First-principles data

PBEsol ΔSCF on r2SCAN+rVV10 geometries predicts that a surface Ge atom (bonded to 3 Ge, and to Si of the adsorbate; 0.1 Å above the adsorbate-free surface's top heavy atom) beside the adsorbed product of the step Ge-H* + SiMe3(NMe2) → Ge-SiMe3* + HNMe2 on H-terminated Ge(111) (one H per top-layer Ge atom) (adsorbate coverage of 0.80 per nm²) (remark: its lab check passed, but had no case like this; a 3p hole stands in for the 3d one; the product may have lower forms) has an E_B(Ge 3d5/2) (adsorbate-free surface E_vac = 0, calibrated to one experimental line) of 33.73 eV and a Ge 3d5/2 binding energy shift relative to the substrate peak of -0.09 eV.